First-principles data

[DFT-r2SCAN] Sc4V23FeGe24 (001) surface [C2]: surface energy = 1.8 J m⁻²